When the reaction Hacac → acac* + H* (by O-H scission, opening one of the surface's Si-N bonds; Hacac = acetylacetone (enol)) on amorphous Si3N4 with 4.3 NH2 and 4.3 NH per nm² (1.16 nm² cell) is calculated with rev-vdW-DF2//r²SCAN+rVV10 (remark: r2SCAN+rVV10 missed its lab check on barriers; its edge-sharing tetrahedra may be unusually reactive; one patch of a glass that a learned potential made; the slab has a lower form), the reaction barrier from the adsorbed state is 0.40 eV and the E_TS − E(separated reactants) is -0.27 eV.